First-principles data

r2SCANh run on YPdAs (F-43m), on the lattice of YPdSb finished: calculated electronic band gap = 0.36 eV
r²SCAN run on TiTaHfRu3 intermetallic (P3m1) finished: N(E) within ~0.2 eV of EF = 0.570 states/eV per atom, orientationally averaged unscreened plasma frequency = 4.091 eV, basal-plane Drude plasma energy ħω_p = 3.927 eV, bare c-axis plasma frequency ωp,c = 4.401 eV, directionally averaged resistivity–mean free path product = 14.77 10⁻¹⁶ Ω m², in-plane ρλ product = 15.74 10⁻¹⁶ Ω m²
GGA-PBEsol run on ordered Mg0.5Cd0.25Zn0.25O (Cm), +0.5% biaxial strain in the (001) plane finished: lowest zone-centre optic mode frequency (negative when imaginary) = 73.46 cm-1, relative permittivity εr (electronic contribution, averaged over directions) = 4.158, polarization-averaged long-wavelength refractive index = 2.039
r²SCAN run on calcium iron oxide (CaFeO4) (I4_1/a) finished: calculated minimum vertical band gap = 1.500 eV